Computed values

La3NaGeSe3 (space group I4132, no. 214) by r2SCAN meta-GGA → ΔEf -1.86 eV per atom
Au4Zr9C6 (space group R-3m, no. 166) by r2SCAN meta-GGA → elastic shear modulus 94 GPa, Young's modulus of elasticity 238 GPa
MoCuO3 (space group P-1, no. 2) by r2SCAN+U → bulk modulus 113 GPa
Hf6N (space group R-3, no. 148), (01-12) face by r2SCAN meta-GGA → E_surf 2.25 J m⁻²
Ca4GeTe2 (space group I-42d, no. 122), (101) face by r2SCAN+rVV10 → E_surf 0.75 J m⁻²
Ti23Ca8Sr16TeO72 (space group P1, no. 1) by r2SCAN meta-GGA → magnetic moment per atom 0.00 μB/atom
Al5Rh3NiO (space group P-4m2, no. 115) by r2SCAN meta-GGA → ΔEf -1.28 eV per atom
Ca2FeAlO6 (space group P21/c) by r2SCAN+U → ΔEf -2.61 eV per atom
TiMn2NiO6 (space group R-3, no. 148) by r2SCAN+U → maximum magnetic moment on an individual atom 4.09 μB, magnetisation μ0M 0.00 T, energy advantage of parallel spin alignment over the best alternative arrangement -30 meV per magnetic atom
GeSi2O6 (space group C2/c, no. 15) by HSE06 hybrid DFT → ΔEf -2.43 eV per atom
Fe3Si (space group Fm-3m), (110) surface, slab: large by learned potential, on a structure that it relaxed and DFT didn't → MLIP adsorption energy of COOH at the MLIP-relaxed geometry, without DFT relaxation -1.30 eV, MLIP adsorption energy of HCOO at the MLIP-relaxed geometry, without DFT relaxation -1.58 eV, MLIP adsorption energy difference (COOH minus HCOO) on an MLIP-relaxed structure without DFT relaxation 0.28 eV
CoReB (space group Pnma, no. 62) by r2SCAN meta-GGA → bulk modulus 374 GPa
NiCo3 (space group Pm-3m, no. 221), (100) face by r2SCAN meta-GGA → E_surf 2.51 J m⁻²
beta-molybdenum ditelluride by r2SCAN+D4 → elastic shear modulus 16 GPa, Young's modulus of elasticity 43 GPa
ZnAl7As8 (space group F-43m) by r2SCAN meta-GGA → mass density 3.89 g/cm3, energy relative to competing phases 39 meV atom⁻¹, energy of cohesion 3.63 eV per atom, DOS(EF) 0.31 per eV per atom
ScZrNb18V18C38 (space group R-3) by r2SCAN meta-GGA → mass density 6.79 g/cm3, energy relative to competing phases 96 meV atom⁻¹, energy of cohesion 7.10 eV per atom, DOS(EF) 0.43 per eV per atom
gadolinium oxyhydride (GdHO) (space group F-43m, no. 216) by PBEsol, at the ground state's structure → estimated EC − E_5d(Ce³⁺) 0.52 eV
Sc3SbS3 (space group I4132, no. 214) by r2SCAN meta-GGA → magnetic moment per atom 0.00 μB/atom
Hf3RbN4 (space group P-6m2, no. 187) by r2SCAN meta-GGA → elastic shear modulus 97 GPa, Young's modulus of elasticity 243 GPa
Al2Ti3N2 (space group R-3m, no. 166) by r2SCAN+rVV10 → ΔEf -1.30 eV per atom
BiCuNi (space group Fm-3m, no. 225), (111) face by r2SCAN meta-GGA (remark: on the first side of (111), nearest to Ni) → r2SCAN activation energy for H2 dissociation from the gas phase 0.06 eV
Hf3GeSi5 (space group Cmcm, no. 63), (110) face by r2SCAN meta-GGA → E_surf 1.48 J m⁻²
potassium metagallate (KGaO2) (space group Pbca, no. 61) by the study of doping limits (r2SCAN, against HSE06's band edges) → lowest Fermi level attainable by p-type doping, referenced to the VBM 0.70 eV, n-type doping limit (E_CBM − EF) -0.22 eV
Ti4Si6SeS (space group Amm2, no. 38) by r2SCAN meta-GGA → mean atomic volume 14.9 Å3/atom